CuZn2Al [Pmm2, orthorhombic] by r2SCAN → DOS near E_F (about ±0.2 eV) 0.217 states/eV per atom, average Fermi velocity 8.814 10⁵ m/s, ħω_p (directional average) 6.617 eV, orientation-averaged ρλ product 12.80 10⁻¹⁶ Ω m²